Computed values

According to PBE+D2, L12 Ni<sub>3</sub>Ga has a net spin moment of 0.18 Bohr magnetons per atom. Experiment gives Ni3Ga (Pm-3m) a saturation moment per atom of 0.122 μB (doped with 1 at.% Fe; printed per Fe atom, magnetization).

At the DFT-PBE level, a 2D sheet of VCrO<sub>2</sub>Br<sub>2</sub> (remark: doubtful) shows a net spin moment of 0.83 Bohr magnetons per atom.

According to DFT-r2SCAN, a (110)-oriented RuCoPtNi surface (P4mm) (d<sub>slab</sub> = 7.4 Å) has a net spin moment of 0.79 Bohr magnetons per atom.

According to PW91, a (0001)-oriented D019 WCo<sub>3</sub> surface (d<sub>slab</sub> = 8.2 Å) has a net spin moment of 0.34 Bohr magnetons per atom.

At the DFT (LDA) level, a (010)-oriented CoFe surface (Cmmm) (d<sub>slab</sub> = 11.9 Å) shows a net spin moment of 2.12 Bohr magnetons per atom.

At the DFT-PBE level, a (111) thin film of W (wolfram) (≈7 Å thick, W → Fe substitution at the outermost W sites) shows a net spin moment of 0.57 Bohr magnetons per atom.

According to DFT-PBEsol, Fe<sub>4</sub>Co<sub>6</sub>MnPdNi<sub>4</sub> (Fmmm) has a net spin moment of 1.61 Bohr magnetons per atom.

At the WC level, MnCuCdAl (P4mm) shows a net spin moment of 0.65 Bohr magnetons per atom.